First-principles data

The band of the O-H stretch of OH bonded to Si (the lower in wavenumber of 2 such; one mode per cell) at the reacting site after the step Hf-O-H* + HfCl4 → Hf-O-HfCl3* + HCl (earlier: HfCl4 binds at O-H and loses Cl as HCl, then H2O replaces the grafted group's Cl with OH, releasing HCl (three times)) on low-cristobalite SiO2(101) (single-silanol coverage: 4.9 nm⁻²) (A_cell = 1.6 nm²) was studied in DFT (PBEsol) (remark: not checked against measurements; the product may have lower forms; rough, from few k-points), where its infrared intensity per cell, sum of the two in-plane polarizations equals 250 km/mol.
The band of the bend of SiH bonded to C and two Si (mixed with the skeletal bend at C bonded to four Si; C-Si stretch of SiH bonded to C and two Cl; the higher in wavenumber of 2 such; one mode per cell) at the reacting site after the step SiH2Cl2(g) → SiHCl2* + H* (at the two atoms of one dimer (bare Si and bare C)) on pristine Si(001)(2×1) (A_cell = 2.4 nm²) was studied in DFT (PBEsol) (remark: not checked against measurements; the product may have lower forms; rough, from few k-points), where its infrared intensity per cell, sum of the two in-plane polarizations equals 0.1 km/mol.
The band of the antisymmetric Si-C stretch of CH3 bonded to Si (mixed with the rock of CH3 bonded to Si; 2 modes per cell) at the reacting site after the step O-H* + SiMe3(NMe2) → O-SiMe3* + HNMe2 on OH-terminated α-Al2O3(0001) with 15.3 bridging OH nm⁻² (A_cell = 1.4 nm²) was studied in rev-vdW-DF2 (remark: not checked against measurements; the product may have lower forms), where its IR intensity per cell with the field normal to the surface equals 9.9 km/mol.
The band of the antisymmetric C-H stretch of CH2 bonded to C and N (one mode per cell) at the reacting site after the step Hf(NEtMe)4 → Hf(NEtMe)3* + NEtMe* on β-Si3N4(0001) with no adsorbed species (A_cell = 1.5 nm²) was studied in r2SCAN+rVV10 (remark: not checked against measurements; the product may have lower forms), where its IR intensity per cell with the field normal to the surface equals 18 km/mol.